Computed values

rev-vdW-DF2 run on the reaction Al(CH2CHCH2)(CH3)* → Al(CH2CHCH2)* + CH3* on Al/Ir-terminated IrAl(110) (remark: this method puts whole depositions too far uphill) finished: reaction energy with each species adsorbed separately = 0.45 eV